Computed values

Calculations on tetragonal TaAl3 (space group I4/mmm, No. 139) (D022 structure, in shear on (010) along [100], other stresses relaxed) with r²SCAN yield a d_min(Ta–Al) at peak stress (neighbor pairs of the unstrained lattice) of 2.52 Å, a length of the longest original Ta–Al bond at the stress maximum of 3.16 Å, a smallest aluminum–aluminum separation at maximum stress between atoms that were neighbours at zero strain of 2.52 Å and a largest separation of initially neighboring aluminum atoms at the highest stress reached of 3.16 Å.